First-principles data

In experiments on InTe (tetragonal, I4/mcm), the hole mass is 0.26 m_e.
Task: estimate the PBE+D3(BJ) result for InTe [P$\bar{6}$m2] (remark: doubtful: the gap is so narrow that the bands may be inverted).
Answer: hole effective mass (harmonic mean over directions) 0.071 mₑ

Q: What does PBE+D3 give for ordered Zn$_{0.75}$Cd$_{0.25}$Te$_{0.25}$Se$_{0.5}$S$_{0.25}$ [Cm]?
A: The hole effective mass (harmonic mean over directions) is 0.235 mₑ.

Task: estimate the DFT-PBE result for In$_{2}$AlScO$_{6}$ [R3] (remark: doubtful).
Answer: hole effective mass (harmonic mean over directions) 1.554 mₑ

Q: What does PBEsol+D3 give for a two-dimensional crystal of Sn$_{2}$GeSe$_{6}$ [P$\bar{3}$1m] (1 monolayer)?
A: The hole effective mass (harmonic mean over directions) is 0.319 mₑ.